{"formula": "Rh5Al2As", "sg": "Pbam", "xc": "DFT-r2SCAN", "states at the Fermi level [per eV per atom]": 0.68}